DFT results

1. chalcopyrite CdSiAs2: DFT-HSE06 calculated minimum direct band gap 1.444 eV; vs measured: band gap = 1.55 eV (chalcopyrite)
2. Ti6Nb2VZn3 (Cmmm, no. 65), +1.2% biaxial strain in the (001) plane: DFT-r2SCAN largest V–ligand distance in the first coordination shell 3.237 Å, strain perpendicular to the (001) plane -1.629 %
3. L12 VRh3, +2.4% uniaxial strain along [001]: HISS wavenumber of the lowest-lying optical phonon at the Brillouin zone centre (negative if imaginary) 112.6 1/cm
4. Ti2Au3 (P4/nmm, no. 129): MACE-MPA-0 (machine-learned potential) heat of formation -0.41 eV atom⁻¹
5. TaVSi4 (Cm): rMS-RPBEl density of electronic states g(E) within roughly 0.2 eV on either side of the Fermi level 0.559 states/eV per atom
6. Li2AuCuTe2 (P-6m2, no. 187): DFT-PBEsol volume per atom 21.4 Å^3/atom
7. B6Si (R-3m, no. 166): AM05 calculated energy gap 0.00 eV; vs measured: B6Si (Pnnm): band gap = 0.5 eV (approximate)
8. Mg4Sn3GeN8 (P1, no. 1): DFT-HSE06 (remark: doubtful: two programs disagree under PBEsol) heat of formation -0.42 eV atom⁻¹
9. W4Se5STe2 (P1, no. 1): DFT (LDA) m_e* 0.53 m_0
10. Zr3S4Te2 (P-3m1, no. 164), +1% biaxial strain in the (0001) plane: r²SCAN+rVV10 lattice parameter a 3.806 Å, lattice constant c 18.55 Å, ρ 4.690 g/cm³, average nearest-neighbor distance ⟨d_NN⟩ 2.648 Å, shortest Te nearest-neighbour distance 2.912 Å, largest Te–ligand distance in the first coordination shell 2.912 Å
11. RuAsTe (P21/c, no. 14), +3.6% shear strain between [100] and [010]: RS-DDH calculated energy gap 1.28 eV
12. Mg3ZnSeTe3 (Cm): PET-OMAD-S (machine-learned potential) volume per atom 30.1 Å^3/atom
13. cubic LaFeO3 (Pm-3m, no. 221): DFT-r2SCAN ρ 6.834 g/cm³, average nearest-neighbor distance ⟨d_NN⟩ 2.108 Å, lattice parameter a 3.893 Å, mean distance between the lanthanum site and the 12 closest atoms 2.753 Å; vs measured: LaFeO3 (perovskite, Pnma): density = 6.631 g/cm³ (from unit-cell volume)
14. KZnSO4F (C2/c): evGW@r²SCAN calculated energy gap 8.24 eV
15. Al4P2AsSb (Pmm2, no. 25), at 2 GPa: PET-OMAD-S+D3(BJ) (machine-learned potential) volume per atom 21.8 Å^3/atom
16. Mg6S5Se (P-3m1, no. 164): DFT-PBEsol hole eff. mass (directional harmonic avg.) 0.504 m_0, modulus of rigidity (Hill average) 52.68 GPa, polycrystalline Young's modulus (Hill) 128.2 GPa, elastic stiffness constant C11 145.6 GPa, elastic stiffness constant C12 40.53 GPa